Q: What does PBEsol on rescaled r²SCAN geometries give for a pair of boron and oxygen interstitials in copper (Cu) (Fm-3m) (separated by 3.86 Å, 1 host atom adjacent to both, 6 Cu around B, 6 Cu around O, 108-site supercell) (remark: not checked against measurements; the lone B has another site of nearly the same energy)?
A: The binding energy (positive if they attract) is 0.123 eV.